crystal, space group, system, method, result
Ti4VGa3, "I4/mcm, no. 140", -, PBEsol, density of states within about 0.4 eV of the Fermi energy 1.058 states/eV per atom; electron spin polarization in an energy window around EF -3.90 %; Voigt–Reuss–Hill shear modulus 70.36 GPa; VRH Young's modulus 180.2 GPa; elastic stiffness coefficient c11 258.2 GPa; elastic stiffness coefficient c12 91.84 GPa
HfTiAg2, "Cmm2, no. 35", -, PBEsol, density of states within about 0.4 eV of the Fermi energy 0.571 states/eV per atom; Voigt–Reuss–Hill shear modulus 58.30 GPa; VRH Young's modulus 152.5 GPa; Poisson's ratio (Hill) 0.308; polycrystalline longitudinal sound velocity 4.493 km s⁻¹; transverse sound velocity vt of the polycrystalline aggregate 2.366 km s⁻¹
MgNiSi, "Pnma, no. 62", "(010) surface plane, thickness t = 9.9 Å", HSE12s, work function φ 4.40 eV
Ag2Cr3TaS8, "R-3m, no. 166", "neutral vacancy on the S sublattice (next to 1 Ag and 3 Cr), 28 atoms/cell", r2SCAN, net spin magnetic moment per cell 18 μB; largest atomic spin magnetic moment 2.938 μB
MnFePtNi3, "P4mm, no. 99", -, vdW-DF-cx, magnetic moment per atom 1.28 μB per atom
Hf4TiN4, "I4/m, no. 87", "(001) surface plane, thickness t = 9.0 Å", PBEsol, density of states within about 0.2 eV of the Fermi energy 0.413 states/eV per atom
RbKAuP, Amm2, -, r2SCAN-L, calculated widest DOS gap near the Fermi level EF 1.064 eV; calculated ε(lowest unoccupied) − ε(highest occupied) 1.064 eV
CeNi2Si2, "I4/mmm, no. 139", "(100) surface plane, thickness t = 4.0 Å", r2SCAN, work function φ 4.03 eV